Computed values

With r2SCAN+rVV10, we obtain for Cu(BF4)2 (copper(II) tetrafluoroborate) (C2/m) an elastic constant C46 of -3.0 GPa. With r2SCAN+rVV10, we obtain for Cs2MoS4 (cesium tetrathiomolybdate) (Pnma) an elastic constant C11 of 29.7 GPa, an elastic constant C12 of 9.9 GPa, an elastic constant C13 of 10.5 GPa, an elastic constant C22 of 35.2 GPa, an elastic constant C23 of 9.9 GPa and an elastic constant C33 of 28.9 GPa. Calculations on CaLa2Sn2 (P4/mbm) with r2SCAN yield an elastic constant C11 of 90.9 GPa, an elastic constant C12 of 30.5 GPa, an elastic constant C13 of 32.2 GPa, an elastic constant C33 of 89.7 GPa, an elastic constant C44 of 44.8 GPa and an elastic constant C66 of 40.8 GPa. Calculations on AgAuSe (P21) with r2SCAN+rVV10 yield an elastic constant C46 of 3.7 GPa. With r2SCAN+rVV10, we obtain for C14H24Cu2O18 (P-1) an elastic constant C24 of 1.5 GPa, an elastic constant C25 of -1.1 GPa, an elastic constant C26 of -2.7 GPa, an elastic constant C34 of -0.4 GPa, an elastic constant C35 of 1.4 GPa and an elastic constant C36 of 1.1 GPa. Calculations on Ni4VZn (C2/m) with r2SCAN yield an elastic constant C11 of 373 GPa, an elastic constant C12 of 107 GPa, an elastic constant C13 of 146 GPa, an elastic constant C22 of 344 GPa, an elastic constant C23 of 164 GPa and an elastic constant C33 of 318 GPa. Calculations on BaAgZnIn2 (Imm2) with r2SCAN yield an elastic constant C11 of 80.8 GPa, an elastic constant C12 of 13.3 GPa, an elastic constant C13 of 42.2 GPa, an elastic constant C22 of 85.7 GPa, an elastic constant C23 of 38.4 GPa and an elastic constant C33 of 64.3 GPa. Calculations on Ba3SrAu (Pm-3m) with r2SCAN yield an elastic constant C11 of 27.9 GPa, an elastic constant C12 of 9.7 GPa and an elastic constant C44 of 8.2 GPa. Calculations on Na2TlInSe4 (I-4) with r2SCAN+rVV10 yield an elastic constant C16 of -0.2 GPa. Calculations on AuCaF6 (P-1) with r2SCAN yield an elastic constant C44 of 58.2 GPa, an elastic constant C55 of 27.3 GPa, an elastic constant C66 of 10.6 GPa, an elastic constant C14 of -12.1 GPa, an elastic constant C15 of 2.0 GPa and an elastic constant C16 of -4.1 GPa. With r2SCAN, we obtain for Sc3Pt2 (P-3m1) an elastic constant C11 of 176 GPa, an elastic constant C12 of 84.8 GPa, an elastic constant C13 of 89.7 GPa, an elastic constant C33 of 175 GPa, an elastic constant C44 of 60.3 GPa and an elastic constant C14 of -15.1 GPa. With r2SCAN+rVV10, we obtain for Cs2CuP (Cmcm) an elastic constant C11 of 45.8 GPa, an elastic constant C12 of 13.0 GPa, an elastic constant C13 of 10.5 GPa, an elastic constant C22 of 35.1 GPa, an elastic constant C23 of 21.7 GPa and an elastic constant C33 of 32.1 GPa. With r2SCAN+rVV10, we obtain for C28H22N2Nd2O18 (P-1) an elastic constant C44 of 12.8 GPa, an elastic constant C55 of 27.6 GPa, an elastic constant C66 of 19.4 GPa, an elastic constant C14 of -6.8 GPa, an elastic constant C15 of 12.1 GPa and an elastic constant C16 of -4.1 GPa. With r2SCAN+rVV10, we obtain for C16H13N3 (P-1) an elastic constant C24 of -0.7 GPa, an elastic constant C25 of -0.6 GPa, an elastic constant C26 of -3.5 GPa, an elastic constant C34 of -3.6 GPa, an elastic constant C35 of -7.5 GPa and an elastic constant C36 of 0.1 GPa. With r2SCAN+rVV10, we obtain for C12H12BF2N3O (P-1) an elastic constant C11 of 30.1 GPa, an elastic constant C12 of 5.3 GPa, an elastic constant C13 of 9.6 GPa, an elastic constant C22 of 42.1 GPa, an elastic constant C23 of 5.6 GPa and an elastic constant C33 of 17.9 GPa. Calculations on Ag2CdSe3SiTe (Cm) with r2SCAN+rVV10 yield an elastic constant C11 of 78.0 GPa, an elastic constant C12 of 31.9 GPa, an elastic constant C13 of 43.7 GPa, an elastic constant C22 of 67.8 GPa, an elastic constant C23 of 40.8 GPa and an elastic constant C33 of 60.6 GPa.